- AgScGeS4 (I-4), at the lattice parameters of AgAlGeS4: DFT-LDA lowest optical phonon at the zone centre (negative if imaginary) 36.38 cm⁻¹
- silicon(IV) oxide (C222_1), +4.5% [001] uniaxial strain: r2SCAN meta-GGA (remark: doubtful: the cell's symmetry or starting geometry may have kept it from a lower structure) mean electronic relative permittivity 2.089; vs observed: unstrained SiO2 (phase not stated): electronic permittivity = 2.3 (square of refractive index)
- Ba4BiAsO8 (Cmmm): HSE06 hybrid DFT longest distance from Bi to its first shell of neighbours 2.306 Å
- Ti3S3Se2Te (R3), pressure: 0.5 GPa: rVV10 (remark: without LO-TO splitting) highest zone-center phonon 341 cm⁻¹
- SrAg2Al3 (P6/mmm): SG4 volume 19.8 Å³ per atom
- Te2Se (R3m), ε_biax = -2.4% in the (0001) plane: rev-vdW-DF2 energy relative to the unstrained cell 8.268 meV/atom, mean in-plane stress, positive in tension -1.850 GPa
- Mg2Zn4SeTe5 (P3m1), on the lattice of Cd2Zn4SeTe5: HSEsol calculated smallest direct gap 1.537 eV
- Cd7S3Te4 (Imm2): BLYP (remark: doubtful: the gap is so narrow that the bands may be inverted) electron effective mass 0.06 electron masses
- LaCo2Ge2 (I4/mmm): LDA+U density of states within about 0.2 eV of the Fermi level 0.909 states/eV per atom
- YPd2Sn (Fm-3m), pressure: 10 GPa: HSE06 hybrid DFT (remark: without LO-TO splitting) highest zone-center phonon 195 cm⁻¹
- Li3H3P2 (Pm): GGA-PBEsol (remark: doubtful) electron effective mass 0.58 electron masses
- ordered Ti0.75Hf0.25Al2 (P3m1): MACE-MPA-0 (machine-learned potential) elastic constant C44 71.48 GPa, Poisson's ratio (Hill average) 0.264, longitudinal speed of sound in a polycrystal 7.335 km/s, transverse speed of sound in a polycrystal 4.157 km/s, elastic Debye temperature 541.3 K
- ScPd2Mg2 (P-3m1): PET-OMAD-S (machine-learned potential) lowest optical phonon at the zone centre (negative if imaginary) 118.8 cm⁻¹
- Lu3Se2SF3 (R32): PET-MAD-S 1.6+D3(BJ) (machine-learned potential) (remark: without LO-TO splitting) highest zone-center phonon 377 cm⁻¹
- Ta2HfB6 (P6/mmm): GGA-PBEsol volume 9.2 Å³ per atom
- Ga2SnS (I-42d): TM volume 24.6 Å³ per atom